DFT results

formula, system, functional, Ga-F Wiberg bond order (forming bond)
"second transition state in the aqueous cleavage of the Ga-O bond of Ga(OH)2(H2O)-OIn(OH)2(H2O) (a cluster model of an oxide of In, Ga, Zn or Sn, such as IGZO or ITO) by HF2⁻", "3 further explicit waters, etchant at 1 mol/L, a path on which the metal first binds the new group; at this point: Ga-F forms", ωB97M-V/SMD//B3LYP-D4, 0.08